Formula; Symmetry; Method; Result
Fe8Co; No. 139; r2SCAN; "number of electrons in occupied 3d states per Fe atom 6.8; iron 3d band centre (filled states only, Fermi level at zero) -2.38 eV; number of electrons in occupied 3d states per Co atom 7.8; cobalt 3d band centre (filled states only, Fermi level at zero) -2.49 eV"
La6Ru2Ge; C2/c; r2SCAN; "number of electrons in occupied 4s states per Ge atom 1.4; germanium 4s band centre (filled states only, Fermi level at zero) -7.87 eV; number of electrons in occupied 4p states per Ge atom 2.9; germanium 4p band centre (filled states only, Fermi level at zero) -1.69 eV"
La5MgCo2; No. 71; r2SCAN; "number of electrons in occupied 5d states per La atom 2.4; lanthanum 5d band centre (filled states only, Fermi level at zero) -1.51 eV; number of electrons in occupied 4f states per La atom 0.2; lanthanum 4f band centre (filled states only, Fermi level at zero) -1.21 eV; number of electrons in occupied 3d states per Co atom 7.9; cobalt 3d band centre (filled states only, Fermi level at zero) -1.60 eV"
ScAl3; I4/mmm; r2SCAN; "number of electrons in occupied 3d states per Sc atom 2.2; scandium 3d band centre (filled states only, Fermi level at zero) -1.77 eV; number of electrons in occupied 3p states per Al atom 2.2; aluminum 3p band centre (filled states only, Fermi level at zero) -3.30 eV"
KPdSb2; R3m; r²SCAN+rVV10; "number of electrons in occupied 5p states per Sb atom 3.5; antimony 5p band centre (filled states only, Fermi level at zero) -2.88 eV"
ZrTa2Al; P4mm; r2SCAN; "number of electrons in occupied 4d states per Zr atom 3.1; zirconium 4d band centre (filled states only, Fermi level at zero) -1.70 eV; number of electrons in occupied 5d states per Ta atom 4.0; tantalum 5d band centre (filled states only, Fermi level at zero) -1.76 eV; number of electrons in occupied 3p states per Al atom 2.4; aluminum 3p band centre (filled states only, Fermi level at zero) -2.58 eV"
Y5Ag2In4; Pbam; r2SCAN; "number of electrons in occupied 4d states per Y atom 2.1; yttrium 4d band centre (filled states only, Fermi level at zero) -1.98 eV; number of electrons in occupied 4d states per Ag atom 9.7; silver 4d band centre (filled states only, Fermi level at zero) -5.59 eV; number of electrons in occupied 5s states per In atom 1.2; indium 5s band centre (filled states only, Fermi level at zero) -5.78 eV"
C7H10N2O5; No. 4; r²SCAN+rVV10; "number of electrons in occupied 2p states per C atom 2.5; DOS-weighted average of E − E_VBM over occupied C 2p states -5.18 eV; number of electrons in occupied 1s states per H atom 0.5; DOS-weighted average of E − E_VBM over occupied H 1s states -5.93 eV; number of electrons in occupied 2p states per O atom 4.7; DOS-weighted average of E − E_VBM over occupied O 2p states -3.58 eV"
ScTaPd6; P4/mmm; r2SCAN; "number of electrons in occupied 3d states per Sc atom 1.7; scandium 3d band centre (filled states only, Fermi level at zero) -3.52 eV; number of electrons in occupied 5d states per Ta atom 3.7; tantalum 5d band centre (filled states only, Fermi level at zero) -4.13 eV; number of electrons in occupied 4d states per Pd atom 9.3; palladium 4d band centre (filled states only, Fermi level at zero) -4.04 eV"
Ba2LaSbO6; No. 12; r2SCAN; "number of electrons in occupied 5s states per Sb atom 0.7; DOS-weighted average of E − E_VBM over occupied Sb 5s states -6.77 eV; number of electrons in occupied 5p states per Sb atom 1.1; DOS-weighted average of E − E_VBM over occupied Sb 5p states -3.62 eV; number of electrons in occupied 2p states per O atom 5.1; DOS-weighted average of E − E_VBM over occupied O 2p states -1.41 eV"
Bi6Cr2O15; No. 37; r2SCAN; "number of electrons in occupied 6s states per Bi atom 1.7; DOS-weighted average of E − E_VBM over occupied Bi 6s states -7.65 eV; number of electrons in occupied 6p states per Bi atom 1.3; DOS-weighted average of E − E_VBM over occupied Bi 6p states -2.99 eV; number of electrons in occupied 3d states per Cr atom 3.9; DOS-weighted average of E − E_VBM over occupied Cr 3d states -3.90 eV"
ordered MgTe0.5Se0.5; No. 166; r2SCAN; "number of electrons in occupied 5s states per Te atom 1.9; DOS-weighted average of E − E_VBM over occupied Te 5s states -10.80 eV; number of electrons in occupied 5p states per Te atom 5.4; DOS-weighted average of E − E_VBM over occupied Te 5p states -2.31 eV; number of electrons in occupied 4p states per Se atom 5.4; DOS-weighted average of E − E_VBM over occupied Se 4p states -3.03 eV"
Y2RuGa2; No. 12; r2SCAN; "number of electrons in occupied 4p states per Ga atom 2.3; gallium 4p band centre (filled states only, Fermi level at zero) -2.21 eV"
Zr3NiIrAuAl3; P-6; r2SCAN; "number of electrons in occupied 4d states per Zr atom 3.0; zirconium 4d band centre (filled states only, Fermi level at zero) -2.67 eV; number of electrons in occupied 3d states per Ni atom 8.9; nickel 3d band centre (filled states only, Fermi level at zero) -2.43 eV; number of electrons in occupied 5d states per Ir atom 7.9; iridium 5d band centre (filled states only, Fermi level at zero) -3.53 eV"
La2Ru3Si5; No. 72; r2SCAN; "number of electrons in occupied 5d states per La atom 2.3; lanthanum 5d band centre (filled states only, Fermi level at zero) -2.83 eV; number of electrons in occupied 4f states per La atom 0.2; lanthanum 4f band centre (filled states only, Fermi level at zero) -1.96 eV; number of electrons in occupied 4d states per Ru atom 7.5; ruthenium 4d band centre (filled states only, Fermi level at zero) -2.45 eV"
MnPdZn2; No. 139; r2SCAN; "number of electrons in occupied 3d states per Mn atom 5.6; manganese 3d band centre (filled states only, Fermi level at zero) -3.30 eV; number of electrons in occupied 4d states per Pd atom 9.5; palladium 4d band centre (filled states only, Fermi level at zero) -3.58 eV; number of electrons in occupied 3d states per Zn atom 10; zinc 3d band centre (filled states only, Fermi level at zero) -7.64 eV"